With DFT (r2SCAN), we obtain for a Zn atom (bonded to 4 O; 2.79 Å from the defect) at an O vacancy with one H 3.2 Å away (charge -1; as H on metal; the missing O was bonded to 4 Zn; the metals nearest to the vacant site are Zn at 1.5 Å, Zn at 1.6 Å, Zn at 2.0 Å, Zn at 2.7 Å and Zn at 3.2 Å) in amorphous In-Zn mixed oxide with a molar In-to-Zn ratio of 1:3 (remark: not checked against measurements; a learned potential made the glass; it may ionize in a larger cell; metals trap two of the electrons, and in HSE06 such forms are almost never as stable as charge +1; without the cell's charged background, about 0.2 eV higher per unit of positive charge; with the core hole its sign may differ) an initial-state Zn 1s core-level binding energy shift relative to the Zn average in the defect-free film of 0.23 eV and an initial-state ΔBE(Zn 1s) vs. the same atom without the defect of -0.10 eV. With DFT (r2SCAN), we obtain for a Zn atom (bonded to 3 O and 1 H; to 4 O without the defect; 1.65 Å from the defect) at an O vacancy holding one H (charge -1; as H on metal; the missing O was bonded to 2 In and 2 Zn; nearest metals Zn at 1.8 Å, Zn at 2.0 Å, In at 2.1 Å, In at 2.6 Å and Zn at 3.8 Å) in glassy InGaZnO₄ (remark: not checked against measurements; a learned potential made the glass; it may ionize in a larger cell; metals trap two of the electrons, and in HSE06 such forms are almost never as stable as charge +1; without the cell's charged background, about 0.2 eV higher per unit of positive charge; with the core hole its sign may differ) an initial-state Zn 1s core-level binding energy shift relative to the Zn average in the defect-free film of 0.42 eV and an initial-state ΔBE(Zn 1s) vs. the same atom without the defect of 0.70 eV. With DFT (r2SCAN), we obtain for a Zn atom (bonded to 4 O; 2.43 Å from the defect) at interstitial H (charge -1; as a hydroxyl; nearest metals Zn at 2.4 Å, Zn at 2.5 Å, Zn at 2.6 Å, Zn at 2.8 Å and In at 3.3 Å) in amorphous In-Zn mixed oxide with a molar In-to-Zn ratio of 1:1 (remark: not checked against measurements; a learned potential made the glass; it may ionize in a larger cell; metals trap two of the electrons, and in HSE06 such forms are almost never as stable as charge +1; without the cell's charged background, about 0.2 eV higher per unit of positive charge; with the core hole its sign may differ) an initial-state Zn 1s core-level binding energy shift relative to the Zn average in the defect-free film of 0.13 eV and an initial-state ΔBE(Zn 1s) vs. the same atom without the defect of 0.10 eV. With DFT (r2SCAN), we obtain for a Zn atom (bonded to 4 O; 3.16 Å from the defect) at an O vacancy (charge +2; the missing O was bonded to 2 In and 1 Zn; nearest metals Zn at 2.4 Å, Zn at 2.6 Å, In at 2.7 Å, In at 3.0 Å and In at 3.1 Å) in non-crystalline In–Ga–Zn oxide with [In]:[Ga]:[Zn] = 2:1:3 (remark: not checked against measurements; a learned potential made the glass; without the cell's charged background, about 0.2 eV higher per unit of positive charge; with the core hole its sign may differ) an initial-state Zn 1s core-level binding energy shift relative to the Zn average in the defect-free film of 0.20 eV and an initial-state ΔBE(Zn 1s) vs. the same atom without the defect of -0.06 eV. With DFT (r2SCAN), we obtain for a Zn atom (bonded to 4 O; 2.80 Å from the defect) at an O vacancy (charge +2; the missing O was bonded to 1 Ga and 3 Zn; nearest metals Zn at 2.2 Å, Zn at 2.4 Å, Zn at 2.8 Å, Ga at 2.9 Å and Ga at 3.1 Å) in amorphous Ga-Zn oxide (Ga:Zn = 1:5) (remark: not checked against measurements; a learned potential made the glass; includes a lasting rearrangement of the glass; without the cell's charged background, about 0.2 eV higher per unit of positive charge; with the core hole its sign may differ) an initial-state Zn 1s core-level binding energy shift relative to the Zn average in the defect-free film of 0.39 eV and an initial-state ΔBE(Zn 1s) vs. the same atom without the defect of 0.23 eV. Calculations on a Zn atom (bonded to 3 O; to 4 O without the defect; 3.40 Å from the defect) at an O vacancy with one H 2.2 Å away (charge -1; as H on metal; the missing O was bonded to 4 Zn; the metals nearest to the vacant site are Zn at 1.6 Å, Zn at 1.6 Å, Zn at 1.9 Å, Zn at 2.3 Å and Zn at 3.4 Å) in amorphous In-Zn mixed oxide with a molar In-to-Zn ratio of 1:5 with DFT (r2SCAN) (remark: not checked against measurements; a learned potential made the glass; it may ionize in a larger cell; metals trap two of the electrons, and in HSE06 such forms are almost never as stable as charge +1; without the cell's charged background, about 0.2 eV higher per unit of positive charge; with the core hole its sign may differ) yield an initial-state Zn 1s core-level binding energy shift relative to the Zn average in the defect-free film of 0.76 eV and an initial-state ΔBE(Zn 1s) vs. the same atom without the defect of 0.48 eV. Calculations on a Zn atom (bonded to 4 O; 3.07 Å from the defect) at interstitial H (charge +1; as a hydroxyl; nearest metals Ga at 2.4 Å, Ga at 2.5 Å, Ga at 2.6 Å, Zn at 2.9 Å and Zn at 3.1 Å) in amorphous Ga-Zn mixed oxide with a molar Ga-to-Zn ratio of 1:1 with DFT (r2SCAN) (remark: not checked against measurements; a learned potential made the glass; includes a lasting rearrangement of the glass; without the cell's charged background, about 0.2 eV higher per unit of positive charge; with the core hole its sign may differ) yield an initial-state Zn 1s core-level binding energy shift relative to the Zn average in the defect-free film of -0.19 eV and an initial-state ΔBE(Zn 1s) vs. the same atom without the defect of -0.10 eV. With DFT (r2SCAN), we obtain for a Zn atom (bonded to 4 O; 3.23 Å from the defect) at an O vacancy (charge +2; the missing O was bonded to 1 Ga and 2 Zn; nearest metals Zn at 2.0 Å, Ga at 2.0 Å, Zn at 2.2 Å, Ga at 3.2 Å and Zn at 3.2 Å) in amorphous Ga-Zn mixed oxide with a molar Ga-to-Zn ratio of 1:2 (remark: not checked against measurements; a learned potential made the glass; includes a lasting rearrangement of the glass; without the cell's charged background, about 0.2 eV higher per unit of positive charge; with the core hole its sign may differ) an initial-state Zn 1s core-level binding energy shift relative to the Zn average in the defect-free film of -0.58 eV and an initial-state ΔBE(Zn 1s) vs. the same atom without the defect of -0.13 eV. Calculations on a Zn atom (bonded to 5 O; to 4 O without the defect; 2.40 Å from the defect) at interstitial H (charge -1; as a hydroxyl; nearest metals Zn at 2.4 Å, Zn at 2.4 Å, Zn at 2.4 Å, Zn at 2.4 Å and In at 2.5 Å) in amorphous In-Zn mixed oxide with a molar In-to-Zn ratio of 1:2 with DFT (r2SCAN) (remark: not checked against measurements; a learned potential made the glass; it may ionize in a larger cell; metals trap two of the electrons, and in HSE06 such forms are almost never as stable as charge +1; without the cell's charged background, about 0.2 eV higher per unit of positive charge; with the core hole its sign may differ) yield an initial-state Zn 1s core-level binding energy shift relative to the Zn average in the defect-free film of -0.32 eV and an initial-state ΔBE(Zn 1s) vs. the same atom without the defect of -0.17 eV. With DFT (r2SCAN), we obtain for a Zn atom (bonded to 4 O; to 5 O without the defect; 3.52 Å from the defect) at an O vacancy holding one H (charge +1; as H on metal; the missing O was bonded to 1 Ga and 3 Zn; nearest metals Zn at 1.6 Å, Ga at 2.3 Å, Zn at 2.5 Å, Ga at 3.0 Å and Zn at 3.2 Å) in non-crystalline In–Ga–Zn oxide with [In]:[Ga]:[Zn] = 1:3:6 (remark: not checked against measurements; a learned potential made the glass; without the cell's charged background, about 0.2 eV higher per unit of positive charge; with the core hole its sign may differ) an initial-state Zn 1s core-level binding energy shift relative to the Zn average in the defect-free film of 0.19 eV and an initial-state ΔBE(Zn 1s) vs. the same atom without the defect of 0.08 eV. With DFT (r2SCAN), we obtain for a Zn atom (bonded to 4 O; 2.87 Å from the defect) at interstitial H (charge -1; as a hydroxyl; nearest metals Zn at 2.4 Å, In at 2.5 Å, Zn at 2.8 Å, Zn at 2.8 Å and Zn at 2.9 Å) in amorphous In-Zn mixed oxide with a molar In-to-Zn ratio of 2:1 (remark: not checked against measurements; a learned potential made the glass; it may ionize in a larger cell; metals trap two of the electrons, and in HSE06 such forms are almost never as stable as charge +1; includes a lasting rearrangement of the glass; without the cell's charged background, about 0.2 eV higher per unit of positive charge; with the core hole its sign may differ) an initial-state Zn 1s core-level binding energy shift relative to the Zn average in the defect-free film of 0.22 eV and an initial-state ΔBE(Zn 1s) vs. the same atom without the defect of 0.06 eV. With DFT (r2SCAN), we obtain for a Zn atom (bonded to 4 O; 3.30 Å from the defect) at an O vacancy (charge +2; the missing O was bonded to 2 Ga and 2 Zn; nearest metals Ga at 2.0 Å, Zn at 2.4 Å, Ga at 2.8 Å, Zn at 2.9 Å and Zn at 3.3 Å) in non-crystalline In–Ga–Zn oxide with [In]:[Ga]:[Zn] = 1:4:1 (remark: not checked against measurements; a learned potential made the glass; without the cell's charged background, about 0.2 eV higher per unit of positive charge; with the core hole its sign may differ) an initial-state Zn 1s core-level binding energy shift relative to the Zn average in the defect-free film of 0.17 eV and an initial-state ΔBE(Zn 1s) vs. the same atom without the defect of 0.19 eV.